amorphous HfO2 with 6.7 OH per nm², bis(ethylcyclopentadienyl)ruthenium adsorbed on a full inhibitor layer of aniline (bound by aniline + OH* → C6H6N* + H2O; 4.2 per nm²), less one molecule per cell,, 1.19 nm² cell by transition-state theory on HSE06-D3(BJ)//r²SCAN+rVV10 (remark: not checked against measurements; one patch of a glass that a learned potential made; with estimated vibrations) => Arrhenius activation energy of molecular desorption at 250 °C 0.75 eV, log10 of the first-order rate constant for molecular desorption in s⁻¹ at 150 °C 9.3, log10 of the first-order rate constant for molecular desorption in s⁻¹ at 250 °C 11.0, log10 of the first-order rate constant for molecular desorption in s⁻¹ at 350 °C 12.1
amorphous Si₃N₄ with 4.3×10¹⁴ cm⁻² NH₂ and 4.3×10¹⁴ cm⁻² NH, tetrakis(dimethylamido)hafnium adsorbed on a full inhibitor layer of benzotriazole (bound by benzotriazole + NH2* → C6H4N3* + NH3; 3.4 per nm²), less one molecule per cell,, lateral cell area: 1.16 nm² by transition-state theory on optB88-vdW//r²SCAN+rVV10 (remark: not checked against measurements; one patch of a glass that a learned potential made; the slab has a lower form; with estimated vibrations) => Arrhenius activation energy of molecular desorption at 250 °C 1.26 eV, log10 of the first-order rate constant for molecular desorption in s⁻¹ at 150 °C 4.0, log10 of the first-order rate constant for molecular desorption in s⁻¹ at 250 °C 6.9, log10 of the first-order rate constant for molecular desorption in s⁻¹ at 350 °C 8.9
bare Ru(0001), tetrakis(dimethylamido)hafnium adsorbed on a full inhibitor layer of benzenethiol (bound by PhSH → C6H5* + S* + ½ H2; 1.9 per nm²), less one molecule per cell,, 1.57 nm² cell by transition-state theory on r²SCAN+rVV10 (remark: not checked against measurements; with estimated vibrations) => Arrhenius activation energy of molecular desorption at 250 °C 1.88 eV, log10(ν_des / s⁻¹) for desorption of the intact molecule at 250 °C 23.6, log10 of the first-order rate constant for molecular desorption in s⁻¹ at 150 °C 1.2, log10 of the first-order rate constant for molecular desorption in s⁻¹ at 250 °C 5.5, log10 of the first-order rate constant for molecular desorption in s⁻¹ at 350 °C 8.4
Mo (110), bare, butanal adsorbed, lateral cell area: 1.12 nm² by transition-state theory on r²SCAN+rVV10 => Arrhenius activation energy of molecular desorption at 250 °C 2.59 eV, log10(ν_des / s⁻¹) for desorption of the intact molecule at 250 °C 18.7, log10 of the first-order rate constant for molecular desorption in s⁻¹ at 150 °C -12.1, log10 of the first-order rate constant for molecular desorption in s⁻¹ at 250 °C -6.2, log10 of the first-order rate constant for molecular desorption in s⁻¹ at 350 °C -2.2, log10 of the first-order rate constant for molecular desorption in s⁻¹ at 450 °C 0.6
amorphous SiO₂ with 4.1 OH/nm², (benzene)(1,3-cyclohexadiene)ruthenium adsorbed on a full inhibitor layer of bis(dimethylamino)dimethylsilane (bound by SiMe2(NMe2)2 + H* → SiC4H12N* + C2H7N; 2.1 per nm²), less one molecule per cell,, lateral cell area: 1.45 nm² by transition-state theory on rev-vdW-DF2//r²SCAN+rVV10 (remark: not checked against measurements; one patch of a glass that a learned potential made; the reference layer relaxed to a lower form; the slab has a lower form; with estimated vibrations) => Arrhenius activation energy of molecular desorption at 250 °C 0.61 eV, log10 of the first-order rate constant for molecular desorption in s⁻¹ at 150 °C 10.7, log10 of the first-order rate constant for molecular desorption in s⁻¹ at 250 °C 12.1, log10 of the first-order rate constant for molecular desorption in s⁻¹ at 350 °C 13.0
amorphous Al₂O₃ with 7.2 OH/nm², MoO2Cl2 adsorbed on a full inhibitor layer of bis(dimethylamino)dimethylsilane (bound by SiMe2(NMe2)2 + H* → SiC4H12N* + C2H7N; 1.8 per nm²), less one molecule per cell,, lateral cell area: 1.11 nm² by transition-state theory on rev-vdW-DF2//r²SCAN+rVV10 (remark: not checked against measurements; one patch of a glass that a learned potential made; the slab has a lower form; with estimated vibrations) => Arrhenius activation energy of molecular desorption at 400 °C 1.21 eV, log10 of the first-order rate constant for molecular desorption in s⁻¹ at 250 °C 6.1, log10 of the first-order rate constant for molecular desorption in s⁻¹ at 400 °C 8.7, log10 of the first-order rate constant for molecular desorption in s⁻¹ at 550 °C 10.3
clean TiN(100) surface, H2O adsorbed on a full inhibitor layer of 3-hexyne (bound by hexyne → C6H9* + ½ H2; 2.8 per nm²), lateral cell area: 1.78 nm² by transition-state theory on optB88-vdW//r²SCAN+rVV10 (remark: r2SCAN+rVV10 missed its lab check on layers' densities and losses) => Arrhenius activation energy of molecular desorption at 250 °C 0.94 eV, log10 of the first-order rate constant for molecular desorption in s⁻¹ at 150 °C 5.4, log10 of the first-order rate constant for molecular desorption in s⁻¹ at 250 °C 7.6, log10 of the first-order rate constant for molecular desorption in s⁻¹ at 350 °C 9.0, log10 of the first-order rate constant for molecular desorption in s⁻¹ at 450 °C 10.0
Cu (111), bare, bis(cyclopentadienyl)ruthenium adsorbed on a full inhibitor layer of butylphosphonic acid (bound by BuPO3H2 → PC4H10O3* + ½ H2; 5.4 per nm²), less one molecule per cell,, lateral cell area: 1.48 nm² by transition-state theory on r²SCAN+rVV10 (remark: not checked against measurements; the reference layer relaxed to a lower form; with estimated vibrations) => Arrhenius activation energy of molecular desorption at 250 °C 0.39 eV, log10(ν_des / s⁻¹) for desorption of the intact molecule at 250 °C 16.3, log10 of the first-order rate constant for molecular desorption in s⁻¹ at 150 °C 11.6, log10 of the first-order rate constant for molecular desorption in s⁻¹ at 250 °C 12.5